Calculated properties

Calculations on the recoil ejection of HfF from the surface of rearranged form of amorphous HfO2 with F, then modified (O replaced by 2 F: 1.7 per nm²) (HfF kicked as a whole normal to and out of the surface, 1 Hf-O and 6 Hf-F bonds to the surface, Hf lying 1.76 Å below the top atom, 1.19 nm² lateral cell, 0 K) with DFT-r2SCAN (remark: a learned potential made the glass) yield an average net atomic charge (Bader) per O atom bonded to it before the recoil is applied of -1.31 e.